formula	symmetry	system	functional	volume [Å³ per atom]
Al₂Si₂Sr	P3̄m1	-	PW91	23
LiS₂Sc	P6̄m2	-	DFT-PBE	21
Zn2GeSiN4	Pc	+2% uniaxial strain along [001]	SevenNet-0 (machine-learned potential)	11
HfNb3N4	C2/c	-	DFT-PBE	11
Fe3Co4PtPd4	Pmm2	-0.75% biaxial strain in the (010) plane	MACE-MPA-0 (machine-learned potential)	13
CsNSe	Amm2	-	DFT (r2SCAN)	28
AuCuIn₈Mn₂	P422	+2% uniaxial strain parallel to [110]	PET-OMat-S (machine-learned potential)	21
AlGa₅N₃Sb₃	R3	-	DFT-PBE	20
Ba₃GeS₄	Pm3̄m	-	DFT-PBEsol	30
SmMoFe11	Imm2	-	DFT-PBE	13
CoGeNiSi	P2₁	under biaxial strain of +1.5% in the (010) plane	MACE-MPA-0 (machine-learned potential)	12
In5P4As	Imm2	+1.5% uniaxial strain along [010]	DFT-PBE	27